DFT results

r2SCAN+U gives CoGaAlO4 [P41] (at 600 K) a lattice thermal conductivity of 12 W/(m K), a lattice thermal conductivity κ<sub>pure</sub> of isotopically pure material of 12 W/(m K), a lattice thermal conductivity including grain-boundary scattering (100 nm grains) of 6.2 W/(m K), a thermal diffusivity of the lattice of 3.0 mm²/s, a C<sub>V</sub> per unit volume of 3.85 MJ/(m³ K) and a heat-capacity-weighted anharmonic phonon linewidth as a percentage of frequency of 2.1.